ordered GeSe0.25S0.75 (P-1), K interstitial defect (K_i), an ordered alloy by DD-RSH-CAM (remark: the guest may have taken a host atom's site; this charge state isn't settled) → minimum K–S interatomic distance in charge state +1 2.97 angstrom, minimum K–S interatomic distance in charge state 0 2.99 angstrom, minimum K–S interatomic distance in charge state -1 3.00 angstrom